DFT results

1. Mg₄I₃Br₅, 2D slab: LDA VBM depth below vacuum 6.5 eV
2. orthorhombic SnMnCu₂ in #63, (001) slab, 4.3 Å thick: WC (remark: doubtful: it includes the strain energy of another functional's geometry) surface formation energy 1.3 J m⁻²
3. B20 cobalt monosilicide in #198: LDA heat of formation -0.8 eV/atom [expt.: formation enthalpy -100.3 kJ/mol]
4. monoclinic Sn₂S₃Se in #8, 2D slab, 2L: PBEsol+D3(BJ) (remark: doubtful) VBM depth below vacuum 6.2 eV
5. cubic CdAg₂Li in #225, (110) slab, 6.9 Å thick: r²SCAN+D4 (remark: doubtful: it includes the strain energy of another functional's geometry) surface formation energy 1.0 J m⁻²
6. Si7Ge6Sn in Cm, Al substituting for Si (site 6 of 7), 1 in 21: PET-OMat-S (machine-learned potential) substitutional energy 0.1 eV
7. Sm-type lithium, Au substitutional (site 1 of 2), sublattice concentration 1/48: GGA-PBEsol unit-cell edge length a 3.043 Å, c-axis length 22.24 Å, ⟨d⟩ from the doped site to its 12 NNs 2.864 Å, per-atom volume change ΔV/V_0 -2.851 %
8. B2 RuZr in #221, W-for-Zr substitution, sublattice concentration 1/16: r²SCAN+rVV10 density of electronic states g(E) within roughly 0.4 eV on either side of the Fermi level 0.391 states/eV per atom